DFT results

## reaction Al(C2H5)3* → Al(C2H5)2* + C2H5* on Al-terminated RuAl(100) precovered with 2.5 Me-amd per nm², 1.61 nm² cell, Me-amd: N,N'-dimethylacetamidinate
rev-vdW-DF2 results
remark: this method missed its lab check on clean surfaces' barriers; the layer rearranges into a higher form than its reference, and a lower one may exist; the clean surface's cell may differ in width
transition-state destabilization relative to the clean surface, both energies referenced to the gas (positive = less stable): 0.79 eV

## reaction Si<sub>2</sub>H<sub>6</sub>* → SiH<sub>3</sub>SiH<sub>2</sub>* + H* on Ru/Si-terminated CsCl-type RuSi(110) precovered with 13.4 O per nm², simulation cell of 0.97 nm² in the surface plane
rev-vdW-DF2 results
remark: this method missed its lab check on clean surfaces' barriers; the layer has a lower arrangement that the search missed; the saddle has no imaginary mode on a rigid slab; the surface itself rearranges; may include a further rebuilding of the surface; DFT didn't follow the whole path; it binds differently on the clean surface
transition-state destabilization relative to the clean surface, both energies referenced to the gas (positive = less stable): 2.23 eV

## reaction Ru(chd)(CO)3* + O* → Ru(CO)3* + cyclo[CH(O)CH2CH2CHCHCH]* on Ru(10-15) precovered with 5.9 O per nm², 1.69 nm² cell, chd: 1,3-cyclohexadiene
rev-vdW-DF2 results
remark: this method missed its lab check on clean surfaces' barriers; the barrier may be far too high, as the path may not begin at the reactant's lowest pose; the layer rearranges into a higher form than its reference, and a lower one may exist; the search may have missed a lower arrangement of the layer; the clean surface was searched harder than the layer; only an estimate, as no saddle converged; it binds differently on the clean surface; the clean surface's cell may differ in width; the clean surface's value is doubtful
transition-state destabilization relative to the clean surface, both energies referenced to the gas (positive = less stable): 1.66 eV

## AlI<sub>3</sub>* dissociation to AlI<sub>2</sub>* and I* on the Al/Sc-terminated Al<sub>3</sub>Sc(111) surface at a preadsorbed N(CH<sub>3</sub>)<sub>2</sub> coverage of 4.3 nm⁻², simulation cell of 1.16 nm² in the surface plane
optB88-vdW//rev-vdW-DF2 results
remark: the same calculation in rev-vdW-DF2 missed its lab check on clean surfaces' barriers; the layer rearranges into a higher form than its reference, and a lower one may exist; it binds differently on the clean surface
transition-state destabilization relative to the clean surface, both energies referenced to the gas (positive = less stable): 2.08 eV

## TaBr<sub>5</sub>* dissociation to TaBr<sub>4</sub>* + Br* on the (110) face of Al-terminated Al<sub>3</sub>Ta carrying 5.0 C<sub>2</sub>H<sub>5</sub> per nm², simulation cell of 1.4 nm² in the surface plane
rev-vdW-DF2 results
remark: this method missed its lab check on clean surfaces' barriers; the layer rearranges into a higher form than its reference, and a lower one may exist; it binds differently on the clean surface
transition-state destabilization relative to the clean surface, both energies referenced to the gas (positive = less stable): 2.39 eV

## the reaction Cu(P(CH3)3)(acac)* + H* → Cu(P(CH3)3)* + Hacac* on Al-terminated θ-CuAl2(001) precovered with 16.4 H per nm², 1.83 nm² cell, Hacac: acetylacetone (enol), acac: acetylacetonate
r2SCAN+rVV10//rev-vdW-DF2 results
remark: the same calculation in rev-vdW-DF2 missed its lab check on clean surfaces' barriers; the barrier may be far too high, as the path may not begin at the reactant's lowest pose; the surface itself rearranges; the layer rearranges into a higher form than its reference, and a lower one may exist; may include a further rebuilding of the surface; the clean surface was searched harder than the layer; only an estimate, as no saddle converged; the clean surface's cell may differ in width; the clean surface's value is doubtful
transition-state destabilization relative to the clean surface, both energies referenced to the gas (positive = less stable): 1.39 eV

## (CH3)2NNH2* dissociation to CH3N(CH2)NH2* and H* on Rh(111) with 1.9 preadsorbed methylcyclopentadienyl groups per nm², slab area 1.57 × 10⁻¹⁴ cm² per cell
optB88-vdW//rev-vdW-DF2 results
remark: the same calculation in rev-vdW-DF2 missed its lab check on clean surfaces' barriers; the clean surface's cell may differ in width
transition-state destabilization relative to the clean surface, both energies referenced to the gas (positive = less stable): 0.37 eV

## dissociation of adsorbed HCOOH into adsorbed HCOO and H on Mo(110) at an EtCp precoverage of 2.3 nm⁻², simulation cell of 1.75 nm² in the surface plane
RPBE//rev-vdW-DF2 results
remark: the clean surface's cell may differ in width
transition-state destabilization relative to the clean surface, both energies referenced to the gas (positive = less stable): 0.08 eV

## the reaction Ti(C6H6)2* → Ti(C6H6)* + C6H6* on Si-terminated C54-TiSi2(111) precovered with 13.2 H per nm², 1.82 nm² cell
rev-vdW-DF2 results
remark: this method missed its lab check on clean surfaces' barriers; the layer has a lower arrangement that the search missed; the surface itself rearranges; counts from the reactant's rearranged layer; the search may have missed a lower arrangement of the layer; may include a further rebuilding of the surface; DFT didn't follow the whole path; the saddle is mainly another motion than the bond's breaking; it binds differently on the clean surface; the clean surface's value is doubtful
transition-state destabilization relative to the clean surface, both energies referenced to the gas (positive = less stable): 0.14 eV

## SiH<sub>3</sub>CH<sub>3</sub>* dissociation to SiH<sub>2</sub>CH<sub>3</sub>* + H* on the (111) face of Si-terminated CoSi<sub>2</sub> carrying 5.4 CH<sub>3</sub> per nm², simulation cell of 1.12 nm² in the surface plane
optB88-vdW//rev-vdW-DF2 results
remark: the same calculation in rev-vdW-DF2 missed its lab check on clean surfaces' barriers; the surface itself rearranges; DFT didn't follow the whole path; it binds differently on the clean surface
transition-state destabilization relative to the clean surface, both energies referenced to the gas (positive = less stable): -0.15 eV

## reaction Ir(C2H4)2(acac)* → Ir(C2H4)2* + acac* on Ir(111) precovered with 2.5 acac per nm², 1.61 nm² cell, acac: acetylacetonate
optB88-vdW//rev-vdW-DF2 results
remark: the same calculation in rev-vdW-DF2 missed its lab check on clean surfaces' barriers; the barrier may be far too high, as the path may not begin at the reactant's lowest pose; it binds differently on the clean surface
transition-state destabilization relative to the clean surface, both energies referenced to the gas (positive = less stable): 2.35 eV

## reaction Ni(iPr-dad)2* → Ni(iPr-dad)* + iPr-dad* on Al/Ni-terminated NiAl(110) precovered with 1.8 CH3CH(CH2)CH3 per nm², 1.64 nm² cell, iPr-dad: 1,4-diisopropyl-1,4-diazabutadiene
r2SCAN+rVV10//rev-vdW-DF2 results
remark: the same calculation in rev-vdW-DF2 missed its lab check on clean surfaces' barriers; DFT didn't follow the whole path; the clean surface's value is doubtful
transition-state destabilization relative to the clean surface, both energies referenced to the gas (positive = less stable): 0.23 eV

## SiCl<sub>4</sub>* dissociation to SiCl<sub>3</sub>* and Cl* on the Co/Si-terminated CoSi(100) surface at a preadsorbed CH<sub>2</sub>CHCH<sub>2</sub> coverage of 3.4 nm⁻², simulation cell of 1.17 nm² in the surface plane
optB88-vdW//rev-vdW-DF2 results
remark: the same calculation in rev-vdW-DF2 missed its lab check on clean surfaces' barriers; the layer rearranges into a higher form than its reference, and a lower one may exist; it binds differently on the clean surface
transition-state destabilization relative to the clean surface, both energies referenced to the gas (positive = less stable): 0.57 eV

## reaction Ni(CH2CHCH2)(Cp)* → Ni(Cp)* + CH2CHCH2* on Ni-terminated δ-Ni2Si(100) (axes b < a < c) precovered with 3.8 Cl per nm², simulation cell of 1.05 nm² in the surface plane
optB88-vdW//rev-vdW-DF2 results
remark: the same calculation in rev-vdW-DF2 missed its lab check on clean surfaces' barriers; the barrier may be too high, as the path starts above the reactants' lowest state; the layer rearranges into a higher form than its reference, and a lower one may exist; the clean surface's value is doubtful
transition-state destabilization relative to the clean surface, both energies referenced to the gas (positive = less stable): 1.08 eV

## reaction SiCl* + H* → HCl* + Si* on Si-terminated tetragonal WSi2(112) precovered with 14.5 O per nm², simulation cell of 1.24 nm² in the surface plane
RPBE//rev-vdW-DF2 results
remark: the layer has a lower arrangement that the search missed; the barrier may be too high, as the path starts above the reactants' lowest state; the surface itself rearranges; the layer rearranges into a higher form than its reference, and a lower one may exist; may include a further rebuilding of the surface; the clean surface was searched harder than the layer
transition-state destabilization relative to the clean surface, both energies referenced to the gas (positive = less stable): 2.27 eV

## splitting of surface-bound AlH(CH<sub>3</sub>)<sub>2</sub> into adsorbed Al(CH<sub>3</sub>)<sub>2</sub> and one hydrogen adatom on the aluminum-terminated (110) face of Al<sub>3</sub>Ti precovered with 6.4 iodine atoms per square nanometer, simulation cell of 1.4 nm² in the surface plane
rev-vdW-DF2 results
remark: this method missed its lab check on clean surfaces' barriers; the layer has a lower arrangement that the search missed; the barrier may be far too high, as the path may not begin at the reactant's lowest pose; counts from the reactant's rearranged layer; the top may be too high, as its layer is in a higher form than the reactant's; it binds differently on the clean surface
transition-state destabilization relative to the clean surface, both energies referenced to the gas (positive = less stable): 0.47 eV

## reaction IrCl(CO)3* → IrCl(CO)2* + CO* on Si-terminated IrSi(011) (axes b < a < c) precovered with 7.6 CH3 per nm², simulation cell of 1.57 nm² in the surface plane
r2SCAN+rVV10//rev-vdW-DF2 results
remark: the same calculation in rev-vdW-DF2 missed its lab check on clean surfaces' barriers; the layer rearranges into a higher form than its reference, and a lower one may exist; it binds differently on the clean surface
transition-state destabilization relative to the clean surface, both energies referenced to the gas (positive = less stable): 3.32 eV

## cleavage of SiH<sub>4</sub>* into SiH<sub>3</sub>* + H* on a tetragonal MoSi<sub>2</sub>(112) slab terminated by Si and pre-covered by 9.7 CO per nm², simulation cell of 1.24 nm² in the surface plane
RPBE//rev-vdW-DF2 results
remark: the layer has a lower arrangement that the search missed; the surface itself rearranges; may include a further rebuilding of the surface; it binds differently on the clean surface; the top lies below the separated reactants or products
transition-state destabilization relative to the clean surface, both energies referenced to the gas (positive = less stable): 0.98 eV

## the reaction Rh(CH2CHCH2)(CO)2* → Rh(CO)2* + CH2CHCH2* on Si-terminated MnP-type RhSi(011) (axes b < a < c) precovered with 7.6 I per nm², 1.58 nm² cell
optB88-vdW//rev-vdW-DF2 results
remark: the same calculation in rev-vdW-DF2 missed its lab check on clean surfaces' barriers; the surface itself rearranges; the layer rearranges into a higher form than its reference, and a lower one may exist; only an estimate, as no saddle converged; it binds differently on the clean surface
transition-state destabilization relative to the clean surface, both energies referenced to the gas (positive = less stable): 4.53 eV

## splitting of surface-bound SiH<sub>3</sub>N(CH<sub>3</sub>)<sub>2</sub> into adsorbed SiH<sub>2</sub>N(CH<sub>3</sub>)<sub>2</sub> and one hydrogen adatom on the silicon-terminated (10-12) face of NbSi<sub>2</sub> precovered with 6.5 bromine atoms per square nanometer, simulation cell of 1.53 nm² in the surface plane
RPBE//rev-vdW-DF2 results
remark: the surface itself rearranges; the layer rearranges into a higher form than its reference, and a lower one may exist; getting through the layer probably has a higher barrier; it binds differently on the clean surface
transition-state destabilization relative to the clean surface, both energies referenced to the gas (positive = less stable): 2.33 eV

## the reaction MoOCl4* → MoOCl3* + Cl* on Si-terminated Mo3Si(110) precovered with 7.4 Cl per nm², 1.35 nm² cell
RPBE//rev-vdW-DF2 results
remark: the layer rearranges into a higher form than its reference, and a lower one may exist; only an estimate, as no saddle converged; it binds differently on the clean surface
transition-state destabilization relative to the clean surface, both energies referenced to the gas (positive = less stable): 4.86 eV